First-principles data

pristine Mo(110), surface Mo atom (bonded to H and 10 Mo, and to S of the adsorbate; 0.1 Å above the adsorbate-free surface's top heavy atom) beside the adsorbed product of the step EtSH → SEt* + H* (EtSH dissociates at a bond to H), surface concentration Γ = 0.89 nm⁻²
functional: r2SCAN on r2SCAN+rVV10 geometries
remark: the product may have lower forms
ground-state Bader charge of Mo: 0.34 e
Bader charge on core-ionised Mo, counting the hole's positive charge: -0.12 e